DFT results

Within r2SCAN, a Ti atom (bonded to 5 O at 1.86 to 2.17 Å and 1 N at 2.24 Å; 4.7 Å from the defect's centre; 2.2 Å into the amorphous HfO2 from the electrode's outer plane) at F on N's site (in the electrode's outer plane) in a stack of amorphous HfO2 between TiN(001) electrodes with 5.2 more O per nm² (remark: one small model of the interface; the stack has a lower, rebuilt form; includes a wider rearrangement of the stack; atoms move off their sites) is found to have a net atomic charge of Ti from Bader analysis of the ground state of 2.25 e and an increase in electron population on the core-hole atom from states within about 1 eV of the Fermi energy of 1.15.

A surface Ti atom (bonded to 5 N, and to F of the adsorbate; 0.1 Å below the adsorbate-free surface's top heavy atom; one of 2 alike) beside reacted octafluorocyclobutane (split into C4F6 (on Ti) and 2 × F (on Ti)) on clean TiN(100) slab (coverage 0.86 × 10¹⁴ cm⁻²) was studied in r²SCAN on r²SCAN+rVV10 geometries (remark: other products may be lower), where its Bader atomic charge q(Ti) in the electronic ground state equals 1.85 e and its final-state partial charge on Ti from Bader analysis, including the charge of the core hole equals 1.48 e.

Within r²SCAN on r²SCAN+rVV10 geometries, a surface Ti atom (bonded to 5 O; 0.6 Å below the surface's top heavy atom; one of 9 alike) of bare (001) surface of anatase TiO2 (remark: the real surface's full reconstruction is left out; less sure, as electrons probably drifted into a level that the hole pulls down) is found to have a final-state partial charge on Ti from Bader analysis, including the charge of the core hole of 2.07 e.

Within r2SCAN, a titanium-for-hafnium substitution (Ti_Hf) in HfN (hafnium nitride) (Fm-3m, cubic) is found to have a QTAIM atomic charge q(Ti) of 1.63 e, a local magnetic moment on Ti of 0.0 μB, a defect relaxation volume of -3.2 Å3 and a minimum Ti-N distance of 2.25 Å.

Within r²SCAN on r²SCAN+rVV10 geometries, a Ti atom (in Cl3Ti; bonded to 3 Cl, and to 2 Si and 2 Ti of the surface) of reacted TiCl4 (split into Cl3Ti (on Si and Ti) and Cl (on Ti)) on pristine C54 TiSi2(001) (coverage 0.64 × 10¹⁴ cm⁻²) (remark: the thin slab distorts; the surface is metastable, as it has a lower form; other products may be lower) is found to have a Bader atomic charge q(Ti) in the electronic ground state of 1.43 e, a final-state partial charge on Ti from Bader analysis, including the charge of the core hole of 1.07 e and a Bader electron gain ΔN of the adsorbate in response to core ionization (overestimates the transferred charge) of 1.28.

Ti substituting for Ir at the (111) coherent twin boundary in Ir (Fm-3m, cubic) was studied in r2SCAN, where its QTAIM charge of Ti in the site adjacent to the fault plane equals 1.61 e, its distance between titanium and its closest atom, for Ti on the site nearest the fault plane equals 2.697 Å, its titanium Bader net charge away from the fault (bulk-like site) equals 1.61 e, its shortest bond length of Ti in the bulk-like region away from the fault equals 2.698 Å and its relaxation volume Ω_rel in the bulk-like region distant from the fault equals 0.4 Å3.

A Ti atom (bonded to 1 O at 2.00 Å, 1 C at 2.09 Å and 4 Al at 2.74 to 3.05 Å; in the electrode's outer plane) in a stack of amorphous HfO2 layer between (001)-oriented Ti3AlC electrodes was studied in r2SCAN (remark: one small model of the interface; the stack's own moments are left out), where its net atomic charge of Ti from Bader analysis of the ground state equals 1.12 e.

Within r2SCAN, vacancy-assisted titanium migration in MoN (molybdenum nitride) (Pnma, orthorhombic) (replacing molybdenum, paired with a molybdenum vacancy, with b < c < a) is found to have a Bader charge of Ti in the lowest-energy configuration of 1.83 e, a magnetic moment of Ti in the lowest-energy state of 0.0 μB, a defect-induced volume change upon relaxation, lowest-energy state of -6.0 Å3, a closest Ti-N contact in the lowest-energy structure of 2.08 Å and a closest Ti-Mo contact in the lowest-energy structure of 2.67 Å.

Within r²SCAN on r²SCAN+rVV10 geometries, a Ti atom (bonded to 4 F, and to 2 O of the surface) of intact adsorbed TiF4 on amorphous SiO2 with 4.1 OH per nm² (coverage 0.69 per nm²) (remark: one small patch, and a learned potential made the glass; the surface is metastable, as it has a lower form) is found to have a Bader atomic charge q(Ti) in the electronic ground state of 2.44 e.

A Ti atom (bonded to 5 N at 2.05 to 2.15 Å and 1 O at 2.21 Å; in the electrode's outer plane) in a stack of amorphous Ta2O5 layer between (001)-oriented TiN electrodes was studied in r2SCAN (remark: one small model of the interface), where its net atomic charge of Ti from Bader analysis of the ground state equals 1.92 e.

one Ti atom on free-standing graphene with a trivacancy (where it lands) was studied in r²SCAN+rVV10, where its electrons lost by Ti according to Bader charge analysis equals 1.79 e, its site-projected moment of Ti (Hirshfeld scheme) equals 0.00 μB, its net spin magnetization equals 0 μB and its minimum Ti–C distance equals 1.99 Å.

Ti on Ru's site at the top of the slip by 1/3[-12-10] on (10-10) in Ru (P63/mmc) was studied in r2SCAN, where its QTAIM charge of Ti in the site adjacent to the fault plane equals 1.47 e, its distance between titanium and its closest atom, for Ti on the site nearest the fault plane equals 2.506 Å, its titanium Bader net charge away from the fault (bulk-like site) equals 1.45 e, its shortest bond length of Ti in the bulk-like region away from the fault equals 2.658 Å and its relaxation volume Ω_rel in the bulk-like region distant from the fault equals 1.9 Å3.

A Ti atom (bonded to 4 F, and to Ru of the surface) of intact adsorbed TiF4 on clean RuAl(110) slab (coverage 1.00 × 10¹⁴ cm⁻²) was studied in r²SCAN on r²SCAN+rVV10 geometries, where its Bader atomic charge q(Ti) in the electronic ground state equals 2.00 e, its final-state partial charge on Ti from Bader analysis, including the charge of the core hole equals 1.66 e and its Bader electron gain ΔN of the adsorbate in response to core ionization (overestimates the transferred charge) equals 1.20.

Within r²SCAN+rVV10, Ti adatom on a free-standing GaS monolayer containing a single top-layer S vacancy (deposited from above, final relaxed position) is found to have an electrons lost by Ti according to Bader charge analysis of 1.13 e, a site-projected moment of Ti (Hirshfeld scheme) of 1.70 μB, a net spin magnetization of 2 μB, a minimum Ti–S distance of 2.54 Å and a minimum Ti–Ga distance of 2.55 Å.

Within r²SCAN on r²SCAN+rVV10 geometries, a Ti atom (in Cl3Ti; bonded to 3 Cl, and to 3 O of the surface) of the adsorbed product of the step O-H* + TiCl4 → O-TiCl3* + HCl on hydroxylated α-Al2O3(0001) surface with 15.3 bridging OH groups per nm² (coverage 0.73 × 10¹⁴ cm⁻²) (remark: the product may have lower forms; less sure, as electrons probably drifted into a level that the hole pulls down) is found to have a final-state partial charge on Ti from Bader analysis, including the charge of the core hole of 1.92 e and a Bader electron gain ΔN of the adsorbate in response to core ionization (overestimates the transferred charge) of 0.60.

Ti adatom on freestanding 1H-MoS2 (monolayer, ε = 6% biaxial tension) with one S vacancy on each side, nearest to each other (relaxed adsorption geometry) was studied in r²SCAN+rVV10, where its electrons lost by Ti according to Bader charge analysis equals 1.10 e, its site-projected moment of Ti (Hirshfeld scheme) equals 0.82 μB, its net spin magnetization equals 0 μB, its minimum Ti–Mo distance equals 2.56 Å and its minimum Ti–S distance equals 2.57 Å.